Calculated properties

SrGe2Br3Cl3 (space group Cm) was studied in LDA (remark: doubtful: it includes the strain energy of another functional's geometry), where its mixing energy relative to SrGe2Br6 and SrGe2Cl6 in the C2/m structure equals -2.770 meV per atom.
Within r2SCAN, SrGe2Br5Cl (space group Cm) (remark: doubtful: it includes the strain energy of another functional's geometry) is found to have a mixing energy relative to SrGe2Br6 and SrGe2Cl6 in the C2/m structure of 5.985 meV per atom.